Computed values

1. α-cristobalite SiO2(101) with 4.9 single silanols per nm², reaction Sn-O-H* + InMe3 → Sn-O-InMe2* + CH4 (next cycle's ligand exchange; following O-H* + SnCl4 → O-SnCl3* + HCl and then O-SnCl3* + H2O → O-SnCl2(OH)* + HCl and then O-SnCl2(OH)* + H2O → O-SnCl(OH)2* + HCl and then O-SnCl(OH)2* + H2O → O-Sn(OH)3* + HCl; the grafted Sn is bonded to one O and one OH of the surface), 1.63 nm² cell: HSE06-D3(BJ)//r2SCAN+rVV10 (remark: not checked against measurements; other bonds change too; the starting surface has a lower form) overall reaction energy ΔE (isolated reactants → isolated products) -1.75 eV, relative energy of the adsorbed product state before desorption (separated reactants = 0) -1.86 eV, desorption energy of the gas-phase product 0.11 eV
2. isolated slab with 6 metal-atom layers built from bulk P42/nmc HfO₂ in the (001) orientation, indexed on a 3.6 × 3.6 × 5.2 Å cell, with 1 × (O replaced by NH) on each face per 25 Å² cell: HSE06 on r2SCAN+rVV10 geometries (remark: not checked against measurements; the bare film is only metastable; it may have no barrier to the lower form; sensitive to the arrangement of H; only metastable) IP − IP_bare (each from the bulk valence band edge and averaged over both faces) -1.03 eV